Computed values

Bi2O3 (P31c), -1.2% biaxial strain in the (0001) plane by DFT-PBEsol → out-of-plane strain ε_⊥ for the (0001) orientation 0.295 %